Simulation summary

ωB97M-V without VV10//ωB97X-D3(BJ) gives gaseous WOCl (name: chlorooxotungsten) (remark: not checked against measurements) a static isotropic electronic polarizability α_iso of 8.92 Å³.
optB88-vdW//rev-vdW-DF2 gives the reaction SiBr3I* → SiBr3* + I* on Si-terminated tetragonal WSi2(112) (remark: not checked against measurements; an adsorbate has partly split) a reaction energy with each species adsorbed separately of -1.24 eV.